Calculated properties

At the PBEsol+D3(BJ) level, a (010)-oriented surface of ordered Cd₀.₇₅Zn₀.₂₅Se in Cm (8.4 Å thick film) shows an E_vac − E_CBM of 3.97 eV.
According to PBE+D3(BJ), a freestanding sheet of Y₂Se₃ in R3̄m (3-layer stack) has an E_vac − E_CBM of 4.74 eV.
At the revTPSS level, a freestanding sheet of AuBr in P4₂/ncm (4-layer stack) shows an E_vac − E_CBM of 3.57 eV.
At the LDA level, a (112̄0)-oriented surface of ordered Mg₀.₅Zn₀.₅O in R3̄m (9.1 Å thick film) shows an E_vac − E_CBM of 4.28 eV.
According to PBE, a (0001)-oriented surface of hexagonal Na₃P in P6₃/mmc (13.3 Å thick film) has an E_vac − E_CBM of 2.19 eV.
At the LDA level, the (11-20) surface of Ga2PAs in P3m1 (5.9 Å film) shows an E_vac − E_CBM of 4.74 eV.
According to revTPSS, a (010)-oriented surface of monoclinic KO₃Cl (5.6 Å thick film) has an E_vac − E_CBM of 1.00 eV.
According to PBE, a (001)-oriented surface of ordered Zr₀.₅Ti₀.₅O₂ in P2/c (10.3 Å thick film) has an E_vac − E_CBM of 3.83 eV.
At the PBEsol level, a slab cut parallel to the (112̄0) plane of GaP (slab thickness of about 8 Å) shows an E_vac − E_CBM of 3.88 eV.
At the PBE level, a freestanding sheet of CaBiS₂F shows an E_vac − E_CBM of 4.23 eV.
At the optB88-vdW level, a freestanding sheet of Hf₃SSe₅ in R3 (2-layer stack) shows an E_vac − E_CBM of 5.25 eV.
According to r²SCAN, a (110)-oriented surface of MgV₂O₆ in C2/m (6.4 Å thick film) has an E_vac − E_CBM of 4.95 eV.
At the PBE+D3 level, a (112̄0)-oriented surface of InAl₂N₃ in P3m1 (9.8 Å thick film) shows an E_vac − E_CBM of 3.94 eV.
At the r²SCAN+rVV10 level, a freestanding sheet of alpha-SnS in Pnma (3-layer stack) shows an E_vac − E_CBM of 3.42 eV. As measured, SnS (Pnma) has an electron affinity of 3.65 eV (single crystal, 300 K, XPS and IPES).
According to r²SCAN, a sheet of W2Mo2Se6TeS (remark: doubtful) has an E_vac − E_CBM of 3.91 eV.
At the LDA level, a freestanding sheet of GeSb₂Se₄ in R3m (number of layers: 1) (remark: doubtful) shows an E_vac − E_CBM of 5.09 eV.
At the PBEsol level, the (001) surface of orthorhombic LaGaO3 in Pnma (11.0 Å film) shows an E_vac − E_CBM of 3.61 eV.
According to r²SCAN+D3(BJ), a (110)-oriented surface of ZnO in P4₂/mnm (17.6 Å thick film) has an E_vac − E_CBM of 4.72 eV. When ZnO (P63mc) is measured, the electron affinity is 4.17 eV (from conduction band minimum versus vacuum).
According to optB88-vdW, a freestanding sheet of PbSe in Cmcm (number of layers: 1) has an E_vac − E_CBM of 3.32 eV. Measurements on PbSe (Fm-3m) find an electron affinity of 4.2 eV.
According to PBE, a freestanding sheet of ordered W₀.₅Mo₀.₅Te₀.₅Se₁.₅ has an E_vac − E_CBM of 3.56 eV.
At the PBE+D3(BJ) level, a freestanding sheet of SnPtS₄ in P2/m (2-layer stack) shows an E_vac − E_CBM of 4.83 eV.
According to PBE, a (010)-oriented surface of monoclinic LiYO₂ (9.1 Å thick film) has an E_vac − E_CBM of 1.57 eV.
According to LDA, a (112̄0)-oriented surface of wurtzite AlP (3.9 Å thick film) has an E_vac − E_CBM of 4.02 eV.
At the LDA level, a freestanding sheet of W₂MoS₃Se₃ in Cm (number of layers: 1) (remark: doubtful) shows an E_vac − E_CBM of 4.21 eV.